F⁻ attack on an Y(OH)₂(H₂O)-OY(OH)₂(H₂O) cluster representing Y₂O₃ with Y–O bond rupture in aqueous medium, with 3 extra explicit water molecules and 1 M etchant, route where the new group first attaches to the metal / r2SCAN-D4/SMD//B3LYP-D4 (remark: this method missed its lab check; the metal has fewer neighbors than in many solids, so may react far more easily than its film; the metal may hold too few waters; ωB97M-V's barriers on metals are below measured ones; forms with a further bridge, which can be much lower, were left out) / overall free-energy barrier ΔG‡ (25 °C, largest climb from the reactants or any earlier minimum) 60.2 kJ/mol / lg(k/s⁻¹) per bond from Eyring theory at 25 °C and c(etchant) = 1 mol/L 2.2
fluorite-type CoSi₂, interstitial O atom, in the lowest-lying minimum on its diffusion path / RPBE (remark: not checked against measurements) / lowest principal elastic dipole moment (positive sign: defect expands the lattice) 7.6 eV / P_2, elastic dipole tensor eigenvalue with P_1 ≤ P_2 ≤ P_3 (positive for expansion) 12.2 eV / maximum eigenvalue of the elastic dipole tensor P_ij (positive = expansive) 16.1 eV
tetragonal MoSi₂(110) surface (Mo/Si-terminated) containing one Cl-on-Si point defect at a depth of 2.3 Å / r2SCAN+rVV10 on rescaled rev-vdW-DF2 geometries (remark: the same calculation in rev-vdW-DF2 missed its lab check on pure metals) / substitutional formation energy E_f (μ_Cl from gaseous HCl minus 1/2 H₂, μ_Si from bulk solid Si) 3.96 eV / segregation energy relative to the equivalent site 4.5 Å below the surface (negative if this site is favored) -0.29 eV
the gas-phase dissociative electron attachment e⁻ + WF4Cl → WF4 + Cl⁻ / PBE0-D3(BJ)//ωB97X-D3(BJ) (remark: not checked against measurements) / thermochemical threshold E_th(0 K) -0.13 eV
lone Mg atom on a substrate-free pristine 1T-TiS₂ single layer, in its adsorbed configuration / r2SCAN+rVV10 / Bader charge of Mg 1.68 e / shortest magnesium–sulfur distance 2.33 Å
wurtzite GaN with 12.5% Zn and 12.5% Ti on the cation sublattice, σ = 0, single SQS configuration, Ga₃₆Zn₆Ti₆N₄₈ / LDA (remark: the same calculation in r2SCAN+rVV10 missed its lab check) / ε_∞,⊥ 6.40 / ε∞ (E ∥ c) 6.78
the reaction NH3* + Cl* → NH2* + HCl* on Rh(111) precovered with 4.0 Cl per nm², 1.01 nm² cell / r2SCAN+rVV10//rev-vdW-DF2 (remark: not checked against measurements; an adsorbed state may be short-lived; the slab's lower magnetic state isn't used) / ΔE_rxn (species adsorbed separately) 1.58 eV
beta-Si₃N₄, defect pair of Mg replacing Si and C replacing Si, charge -2, atom: C with 3 N at 1.32 to 1.43 Å, part of the defect / r2SCAN / net Bader charge on C in the ground state 1.64 e
a-InGaZnO (In:Ga:Zn = 4:1:1), O atom (bonded to 2 In, 1 Ga and 1 Zn; 3.52 Å from the defect) at interstitial H (charge -1; as a hydroxyl; nearest metals In at 2.6 Å, In at 2.6 Å, Zn at 2.7 Å, In at 2.8 Å and In at 2.8 Å) / HSE06 on r2SCAN geometries (remark: such values missed their lab check; a learned potential made the glass; metals trap two of the electrons, and in HSE06 such forms are almost never as stable as charge +1) / nuclear quadrupole coupling constant C_Q of ¹⁷O 2.49 MHz
Si(100)-(2×1), with one H on each dimer atom, P atom (in Cl2P; bonded to 2 Cl, and to Si of the surface) of reacted PCl3 (split into Cl2P (on Si) and Cl (on Si)), coverage 0.85 per nm² / r2SCAN ΔSCF on r2SCAN+rVV10 geometries (remark: not checked against measurements; other products may be lower) / P 2p3/2 initial-state shift vs. P bound to 3 Cl in PCl₃(g) -1.44 eV
Mg in place of Ga paired with O in place of N at the 180° domain wall on (21-30) in wurtzite GaN, an IDB* with a kink every 2½ cells, whose step moves those kinks, charge 0, defect at (0.333, 0.667, 0) and (-0.333, 0.333, 0) of the non-polar parent's cell, one defect per 87 Å² of wall / r2SCAN+rVV10 (remark: not checked against measurements) / E_a for domain-wall motion past the defect (overall, easy direction) 1.415 eV / overall DW propagation barrier across the defect site (harder direction) 1.447 eV / intrinsic domain-wall motion barrier (no defect) for the same wall area 1.138 eV
W (Im-3m), free-standing 0.67 nm thick (110) film, 3 atomic layers, with 7 H atoms/nm² adsorbed in an ordered layer on the top face, 300 K, current along [1-1-1] / PBEsol + non-self-consistent spin-orbit coupling on rescaled r2SCAN geometries (remark: not checked against measurements) / G_ball/W (ΔE_F = -0.2 eV) 10.2 G₀/nm / G_ball/W (ΔE_F = -0.1 eV) 10.3 G₀/nm / G_ball/W (ΔE_F = +0.1 eV) 9.38 G₀/nm / G_ball/W (ΔE_F = +0.2 eV) 9.71 G₀/nm
unsupported 5-cation-layer HfO₂ (111) slab cleaved from the monoclinic P21/c phase, 1 HCl(ads) per side per cell, cell area 49 Å² / r2SCAN+rVV10 (remark: not checked against measurements) / average bond length of 4-fold coordinated surface O 2.19 Å / average Bader charge on surface O atoms bonded to 4 cations -1.33 e / mean cation–OH bond distance for 2-fold coordinated OH at the surface 2.12 Å / mean Bader charge of surface μ_2-OH -0.68 e
SiO₂ on Si(001), model 4, Si dangling bond (backed by three Si, a centre of the Pb family) near the interface, 1.3 Å into the Si from interface 1, total charge 0, reaction: Si• + H2 → Si-H + H / r2SCAN (remark: one path at one site in one model; the released atom ends up bonded, not free; only H's modes are counted; the same calculation in HSE06 missed its lab check) / zero-point energy contribution to the forward reaction barrier for hydrogen (¹H) -0.123 eV / ΔZPE of the forward barrier for D -0.087 eV / ΔE_ZPE,rev (H) -0.112 eV / ZPE(transition state) − ZPE(final state) for deuterium -0.079 eV / ΔE_ZPE (reaction, H) -0.012 eV / ZPE correction to the reaction energy (D) -0.008 eV
Pb2ZrTiO6 (R3m), Y on Ti's site / DD-RSH-CAM (remark: this charge state isn't settled) / nearest-neighbor Y-O distance (charge state 0) 2.15 Å / Y off-site displacement, q = 0 0.09 Å / nearest-neighbor Y-O distance (charge state -1) 2.14 Å / Y off-site displacement, q = -1 0.03 Å
BN (F-43m), interstitial H next to interstitial H, in its lowest form at each charge / DD-r2SCAN (remark: not checked against measurements) / relaxation volume ΔV_rel of the 0 charge state 7.4 Å³ / strain derivative of the formation energy in charge state 0 under tensile biaxial strain in the (001) plane -300 meV/% / lowest slope of formation energy vs. tensile strain among defect orientations, uniaxial stress along [110], charge 0 -213 meV/% / maximum ∂E_form/∂ε over orientations, uniaxial tension along [110] with lateral relaxation, charge state 0 -89 meV/%
dissociative electron ionisation of isolated Hf(NH₂) (products: Hf, NH₂⁺, 2 e⁻) / ωB97M-V//ωB97X-D3(BJ) (remark: not checked against measurements; an atom's spin-orbit lowering may be too small) / thermochemical threshold E_th(0 K) 15.51 eV
Ge(111), with one Cl on each top Ge atom / HSE06//r2SCAN+rVV10 (remark: a thin slab's edges, which may be those of its other face) / VBM energy with respect to the vacuum level -6.37 eV / absolute CBM position (vacuum level at 0) -5.29 eV
L12 Al3Zr (Pm-3m), r2SCAN structure / HSE06 / ballistic conductance per unit area across the (001) plane 0.764 ×10¹⁵ S/m² / ballistic conductance per unit area across the (110) plane 0.763 ×10¹⁵ S/m² / ballistic conductance per unit area across the (111) plane 0.756 ×10¹⁵ S/m²
RP-phase Sr₂TiO₄ co-doped with 2 K at the Sr site and 2 Ta at the Ti site per 4 f.u., lowest arrangement found, stress-free, space group P4mm, the ideal Ruddlesden-Popper cell's axes a ≤ b / PBEsol on r2SCAN+rVV10 geometries (remark: not checked against measurements) / average Born effective charge of Ti along the a axis 6.79 e / mean Born effective charge Z*_bb of Ti 6.79 e / average c-axis Born charge of titanium 4.75 e / average Born effective charge of Ta along the a axis 7.80 e / mean Born effective charge Z*_bb of Ta 7.80 e / average c-axis Born charge of tantalum 5.94 e
surface step (CH₃)₃CNH₂* + O* → (CH₃)₃CNH* + OH* on the (110) face of molybdenum / harmonic transition-state theory on r2SCAN+rVV10//rev-vdW-DF2 (remark: the same calculation in rev-vdW-DF2 missed its lab check on barriers) / log₁₀(k_−1/s⁻¹), reverse step, per site with θ = 1 for each reacting adsorbate, T = 300 °C 7.1
MoF₅ + HCl → MoClF₄ + HF (gas-phase protonolysis) / PBE0-D3(BJ)//ωB97X-D3(BJ) (remark: the same calculation in ωB97M-V missed its lab check on activation energies) / activation enthalpy at 298 K relative to the separated reactants on the doublet surface -3.3 kJ/mol
amorphous SiO2 with 4.1 OH per nm², reaction O-H* + Ru(EtCp)2 → O-Ru(EtCp)* + EtCpH (Ru(EtCp)2 = bis(ethylcyclopentadienyl)ruthenium) at a full inhibitor layer of pivalic acid (bound by tBuCOOH + OH* → C5H9O2* + H2O; 2.8 per nm²), less one molecule per cell,, 1.45 nm² cell, gas at 10 Pa / transition-state theory on HSE06-D3(BJ)//r2SCAN+rVV10 (remark: not checked against measurements; an unconfirmed saddle; one patch of a glass that a learned potential made; the slab has a lower form; with estimated vibrations) / activation energy for reaction out of the adsorbed state from the Arrhenius equation at 250 °C 2.28 eV / log10 of the first-order rate constant for reaction of the adsorbed species, in s⁻¹, at 250 °C -10.9 / lg(k_rev/s⁻¹), T = 250 °C 7.8 / log10 of the probability of reaction per gas-surface collision at 250 °C -21.3
clean Ru(0001), reaction Ti(NMe2)4 → Ti(NMe2)3* + NMe2* (Ti(NMe2)4 = tetrakis(dimethylamido)titanium) at a full inhibitor layer of acetylacetone (enol) (bound by Hacac → C5H7O2* + ½ H2; 2.5 per nm²), cell footprint 1.57 nm² / optB88-vdW//r2SCAN+rVV10 (remark: not checked against measurements; from a constrained structure, not a true saddle; the inhibitors move aside, over an unknown barrier) / ΔE_TS (vs. separated reactants) 1.28 eV / surface reaction barrier starting from the adsorbed state 2.40 eV / change in transition-state energy due to the inhibitor (inhibited − uninhibited, most favorable site on each) 3.56 eV